Simulation summary

Crystal & System & Theory & Zero-point correction to the activation barrier (from the adsorbed state) [eV] & Zero-point correction to the transition-state energy (relative to the separated reactants) [eV] & Zero-point correction to the adsorption energy before reaction [eV] & Zero-point correction to the reaction energy (from the separated reactants to the product) [eV] \\
\hline
clean InAs(110) & reaction Te(C2H5)2(g) → TeC2H5* + C2H5* (dissociative adsorption; TeC2H5 goes to the In atom and C2H5 to the As atom) at two bonded surface atoms (bare In and bare As), 1.57 nm² cell & r2SCAN+rVV10 & -0.06 & -0.05 & 0.01 & 0.01 \\